With DFT-r2SCAN, we obtain for La2CdO in Cmcm an E_form of -1.65 eV/atom. With r²SCAN+rVV10, we obtain for CsAgCl4 in C2/c an E_form of -1.16 eV/atom. Calculations on Sc3MgIn in Cmcm with DFT-r2SCAN yield an E_form of -0.29 eV/atom. Calculations on alpha-germanium selenide with r²SCAN+D4 yield an E_form of -0.22 eV/atom. As measured, it has a formation enthalpy of -50.3 kJ/mol (298.15 K, fluorine combustion calorimetry). With HSE06+D3, we obtain for rock salt calcium sulfide in Fm-3m an E_form of -2.49 eV/atom. In the lab, it shows a formation enthalpy of -482 kJ/mol, or -2.5 eV/atom (cubic). With DFT-r2SCAN, we obtain for In3Se4 in P-3m1 an E_form of -0.68 eV/atom. Calculations on Sc5Ge2Se2 in Cmce with DFT-r2SCAN yield an E_form of -1.28 eV/atom. Calculations on Co3Sn2 in Pnma with DFT-PBEsol yield an E_form of -0.06 eV/atom. Measurements on Co3Sn2 (NiAs type, P63/mmc) find a formation enthalpy of -56.4 kJ/mol, or -0.117 eV/atom (298 K). With r²SCAN+rVV10, we obtain for Li2MgTiO4 in I-4m2 an E_form of -2.91 eV/atom. Calculations on Y2ZrO5 in Pnma with DFT-r2SCAN yield an E_form of -3.77 eV/atom. With DFT-r2SCAN, we obtain for Ho2Ir2Zn in Immm an E_form of -0.90 eV/atom. Calculations on RbLiCdSe2 in I-4m2 with DFT-r2SCAN yield an E_form of -1.22 eV/atom.